gallium(III) nitride, fluorine replacing nitrogen neighboring a gallium-site vacancy (F<sub>N</sub>–V<sub>Ga</sub>), charge +2, spin 3/2, about Cs symmetry, nucleus: Ga with 4 N at 1.93 to 1.95 Å, 1.94 Å from the atom with the most spin, mean of 2 alike
functional: DD-PBE0 on HSE06 geometries
remark: a state with opposed spins is lower; the ground state is unsure
⁶⁹Ga quadrupole coupling constant: 12.4 MHz
atomic spin population (Voronoi partitioning): -0.004 electrons

β-gallium(III) oxide, fluorine replacing oxygen neighboring a gallium-site vacancy (F<sub>O</sub>–V<sub>Ga</sub>), charge 0, spin 1, on the Ga site with 4 O at a mean 1.84 Å and the O site with 3 Ga at a mean 1.91 Å, about C1 symmetry, nucleus: Ga with 6 O at 1.89 to 2.03 Å, part of the defect, 3.69 Å from the atom with the most spin
functional: r2SCAN on HSE06 geometries
⁶⁹Ga quadrupole coupling constant: 17.0 MHz
atomic spin population (Voronoi partitioning): -0.009 electrons